{"compound": "methylated amorphous SiO2 with 2.8 Si-CH3/nm² and 1.4 OH/nm² (model of SiOCH)", "system": "reaction CF3COOH → O2CCF3* + H* (opening one of the surface's Si-O bonds), supercell area 1.45 nm², p_gas = 10 Pa", "method": "transition-state theory on r2SCAN+rVV10", "remark": "this method missed its lab check on sticking probabilities; one patch of a glass that a learned potential made; the slab may have a lower form; with estimated vibrations", "log10 of the prefactor of the reaction from the adsorbed state in s⁻¹ at 250 °C": 12.2, "lg(k/s⁻¹) for the reaction starting from the adsorbed state, 250 °C": -3.3}